When the (110) facet of Hf2MoSn3Ta6 [Cccm, #66] is calculated with DFT-r2SCAN, the E_surf is 2.12 J/m2.